DFT results

compound & symmetry & functional & result \\
\hline
Ba5Sb3 & P63/mcm & r2SCAN+rVV10 & mean phonon frequency (Ba) 70 cm-1; mean phonon frequency (Sb) 85 cm-1 \\
SnAu$_2$Cs$_2$S$_4$ & Fddd & r2SCAN+rVV10 & mean phonon frequency (Cs) 55 cm-1; mean phonon frequency (Au) 75 cm-1; mean phonon frequency (Sn) 142 cm-1; mean phonon frequency (S) 241 cm-1 \\
TaAlO$_4$ & I4$_1$md & DFT (r2SCAN) & mean phonon frequency (Al) 383 cm-1; mean phonon frequency (Ta) 176 cm-1; mean phonon frequency (O) 491 cm-1 \\
Y3InC & Pm-3m & DFT (r2SCAN) & mean phonon frequency 188 cm-1; Debye temperature of the mean phonon frequency 361 K; widest phonon gap 71 cm-1; zero point energy 35.0 meV/atom; isochoric specific heat at 298 K 0.289 J/(g K) \\